Simulation summary

* VN in P6_3mc: DFT-PBE density of states within about 0.2 eV of the Fermi energy 0.505 states/eV per atom, average vF 2.232 10⁵ m/s, relative energy E_rel vs. the WC-type polymorph 353.8 meV atom⁻¹
* WGeSi in I4mm, -3.6% strain applied along the [110] axis: LAK density of states within about 0.2 eV of the Fermi energy 0.108 states/eV per atom
* B2 ZnAu, with the lattice vectors of TiAu: DFT-PBEsol density of states within about 0.2 eV of the Fermi energy 0.247 states/eV per atom, average vF 15.13 10⁵ m/s
* PbTaCSn in R3m: r2SCAN+rVV10 density of states within about 0.2 eV of the Fermi energy 0.545 states/eV per atom
* WCrGe2Si2 in Amm2, +1% biaxial strain in the (100) plane: DFT (LDA) (remark: doubtful) density of states within about 0.2 eV of the Fermi energy 0.177 states/eV per atom
* FeCoTe2, free-standing 2D crystal, isotropic in-plane strain of +2.25%: DFT-r2SCAN (remark: doubtful) density of states within about 0.2 eV of the Fermi energy 0.465 states/eV per atom, E_strained − E_unstrained 5.995 meV atom⁻¹, mean in-plane stress (σxx + σyy)/2 (negative in compression) 1.461 N/m
* NbAs in P-6m2: DFT-PBE density of states within about 0.2 eV of the Fermi energy 0.203 states/eV per atom, average vF 3.298 10⁵ m/s
* CsCl-type AuLi in Pm-3m: DFT-r2SCAN density of states within about 0.2 eV of the Fermi energy 0.222 states/eV per atom, elastic constant C11 59.97 GPa, elastic constant C12 60.83 GPa, elastic constant C44 41.82 GPa
* ScIn3B3 in R3m, +4.5% biaxial strain in the (0001) plane, other dimensions held: DFT-r2SCAN density of states within about 0.2 eV of the Fermi energy 0.368 states/eV per atom
* Ag2InN2I in I-4m2, biaxial ε∥ = +1%, (001) plane: DFT-PBE density of states within about 0.2 eV of the Fermi energy 0.340 states/eV per atom
* YNi2Si2 in I4/mmm, under an applied pressure of 8 GPa: DFT-PBE density of states within about 0.2 eV of the Fermi energy 0.589 states/eV per atom
* AgPb3 in I4/mmm, +1.5% biaxial strain in the (100) plane: DFT-PBEsol density of states within about 0.2 eV of the Fermi energy 0.411 states/eV per atom, average vF 9.897 10⁵ m/s, E_strained − E_unstrained 0.205 meV atom⁻¹, average in-plane stress (σxx + σyy)/2 (tensile > 0) -0.014 GPa
* MgPt in Pm-3m: DFT-PBE density of states within about 0.2 eV of the Fermi energy 0.486 states/eV per atom, average vF 6.824 10⁵ m/s
* V2RuFe in P4/mmm: DFT-r2SCAN density of states within about 0.2 eV of the Fermi energy 0.936 states/eV per atom, average vF 2.674 10⁵ m/s, degree of spin polarisation around EF 26.79 %, largest atomic spin magnetic moment 2.004 μB
* CuSe in P4/nmm, -0.8% strain applied along the [110] axis: PBE+D3(BJ) density of states within about 0.2 eV of the Fermi energy 0.676 states/eV per atom, average vF 4.731 10⁵ m/s, E_strained − E_unstrained 0.255 meV atom⁻¹, uniaxial tensile stress (negative in compression) -0.498 GPa
* In2GaAs2Sb in P3m1, with the lattice vectors of In2GaP2Sb: WC density of states within about 0.2 eV of the Fermi energy 0.071 states/eV per atom
* Fe3Ni2 in C2/m: DFT-PBEsol density of states within about 0.2 eV of the Fermi energy 1.135 states/eV per atom, largest atomic spin magnetic moment 2.507 μB; vs observed: Fe0.6Ni0.4 (alloy, Fm-3m): ordered moment 2.44 μB (polycrystal, for Fe, 298 K, disordered, neutron scattering)
* shandite-type Ni3Sn2S2 in R-3m: DFT-PBEsol density of states within about 0.2 eV of the Fermi energy 0.506 states/eV per atom
* MoVSe4 in P-6m2, with the lattice vectors of MoVS4: DFT-PBE density of states within about 0.2 eV of the Fermi energy 0.315 states/eV per atom, degree of spin polarisation around EF -16.73 %, largest atomic spin magnetic moment 0.929 μB
* Pt2Cu3Al3 in P-6m2: DFT-PBEsol density of states within about 0.2 eV of the Fermi energy 0.439 states/eV per atom
* Sr2FeNbO6 in P4/mmm: DFT-PBEsol density of states within about 0.2 eV of the Fermi energy 0.275 states/eV per atom, degree of spin polarisation around EF -40.62 %, largest atomic spin magnetic moment 2.849 μB
* PtTe in P6_3/mmc: DFT-r2SCAN (remark: doubtful) density of states within about 0.2 eV of the Fermi energy 0.581 states/eV per atom, average vF 5.901 10⁵ m/s
* IrPt2PdSi4 in Pm, biaxial ε∥ = +2%, (001) plane: DFT-PBE density of states within about 0.2 eV of the Fermi energy 0.251 states/eV per atom, E_strained − E_unstrained 10.14 meV atom⁻¹, average in-plane stress (σxx + σyy)/2 (tensile > 0) 5.256 GPa
* Li3In2 in R-3m: DFT (LDA) density of states within about 0.2 eV of the Fermi energy 0.220 states/eV per atom